Calculated properties

## Mo(110), with half a layer of O in threefold hollows (2×1), O atom (in C5MoO5; bonded to C; 3.4 Å above the adsorbate-free surface's top heavy atom) of reacted Mo(CO)6 (split into C5MoO5 (on Mo and O) and CO (on Mo)), coverage 0.89 per nm²
r²SCAN on r²SCAN+rVV10 geometries results
remark: other products may be lower
initial-state Bader charge of O (no core hole): -1.12 e
Bader charge on O in the core-hole state, including the charge of the hole: -0.71 e
number of electrons gained by the adsorbate on core-hole formation from Bader analysis, which overestimates the charge transfer: 0.82

## second intermediate in the aqueous cleavage of the Hf-O bond of HfF3-OSi(OH)3 (a cluster model of a silicate of Hf) by H2O2 (keeping its O-O bond), 3 further explicit waters, etchant at 1 mol/L, a path on which the metal first binds the new group; at this point: with the bond whole and a new group other than water on the metal
ωB97M-V/SMD//B3LYP-D4 results
Wiberg bond order between the central Hf and the leaving O: 0.32
partial charge on the central Hf from IAO population analysis: 1.82 e
leaving-oxygen IAO charge: -0.86 e

## CH2OH on Si-terminated NbSi2(10-12)
r²SCAN+rVV10//rev-vdW-DF2 results
remark: the same calculation in rev-vdW-DF2 missed its lab check
reaction energy to form it from the gases CH4, H2O and H2: 0.65 eV

## SiHCl(a) → SiH(a) + Cl(a) on NiSi(111)-Ni/Si
r²SCAN+rVV10//rev-vdW-DF2 results
remark: not checked against measurements
ΔrE for separately adsorbed species: -1.16 eV

## HfRh3 intermetallic in Pm-3m, #221
r²SCAN + Boltzmann transport results
remark: this method missed its lab check
λ_mfp at 295 K, from ρλ/ρe-ph: 6.66 nm
electronic mean free path at 295 K, weighted by contribution to the current: 8.09 nm

## gaseous NiH(tmeda)Cl, tmeda: tetramethylethylenediamine
PW6B95-D3(BJ)//ωB97X-D3(BJ) results
remark: a ground state's spin is unsure
ΔEST (singlet minus triplet): 1.2 kJ/mol

## amorphous InGaZnO4 (cooled at 3 K/ps), O atom (bonded to 1 In, 2 Ga and 1 Zn; 2.76 Å from the defect) at an O vacancy holding two H (charge 0; as two H on metals; the missing O was bonded to 3 In and 1 Zn; nearest metals Zn at 1.9 Å, In at 2.2 Å, In at 2.2 Å, In at 2.3 Å and Ga at 3.1 Å)
DFT (r2SCAN) results
remark: not checked against measurements; a learned potential made the glass; with the core hole its sign may differ
O 1s binding energy shift in the initial-state approximation, relative to the O mean in the pristine film: -0.09 eV
O 1s binding energy shift in the initial-state approximation, relative to the same atom without the defect: 0.16 eV

## product complex of the gas-phase ligand exchange Pt(CH3)2(cod) + AlCl3 → Pt(CH3)(cod)Cl + Al(CH3)Cl2, singlet; cod: 1,5-cyclooctadiene
r²SCAN-D4//ωB97X-D3(BJ) results
remark: not checked against measurements
relative enthalpy at 298 K (vs. separated reactants): -93.5 kJ/mol

## unpassivated IrO2(110) surface, etch step CF4(g) → CF3 (on 1 Ir and 1 O) + F (on 1 Ir) (CF4 breaking its C-F bond), cell area 1.20 nm²
rev-vdW-DF2//r²SCAN+rVV10 results
remark: not checked against measurements
adsorption energy of the reactant in the initial state, negative when bound: -0.33 eV

## non-crystalline In–Ga–Zn oxide with [In]:[Ga]:[Zn] = 1:1:4, Zn atom (bonded to 4 O; 3.42 Å from the defect) at an O vacancy holding one H (charge +1; as H on metal; the missing O was bonded to 1 In, 1 Ga and 2 Zn; nearest metals Ga at 1.9 Å, Zn at 2.0 Å, In at 2.5 Å, Zn at 2.6 Å and Zn at 3.3 Å)
DFT (r2SCAN) results
remark: not checked against measurements; a learned potential made the glass; without the cell's charged background, about 0.2 eV higher per unit of positive charge; with the core hole its sign may differ
Zn 1s binding energy shift in the initial-state approximation, relative to the Zn mean in the pristine film: 0.23 eV
Zn 1s binding energy shift in the initial-state approximation, relative to the same atom without the defect: 0.09 eV

## interstitial oxygen near the interface between amorphous Al2O3 and the underlying amorphous InGaZnO4, d = 2.3 Å from interface 1 into a-InGaZnO4, bonding: 2 O (q = +2), 2 Ga + 1 Zn (q = -2)
DFT (r2SCAN) results
remark: one site in one model; the glass itself may hold the carrier; includes a wider rearrangement of the stack; the defect moves or rebonds away from this site; the same calculation in HSE06 missed its lab check
Fermi level above the amorphous InGaZnO4 VBM at which charge states +2 and 0 have equal formation energy: 0.03 eV

## Si0.5Ge0.5(100), with OH on each dimer's Si and H on its Ge, on alternate sides of the row, band of the bend of GeH bonded to two Ge and Si (mixed with the bend of GeH bonded to Ge and two Si; 2 modes per cell), simulation cell of 1.2 nm²
r²SCAN+rVV10 results
remark: one random arrangement of the alloy
assigned motion's contribution to the vibrational band: 70 %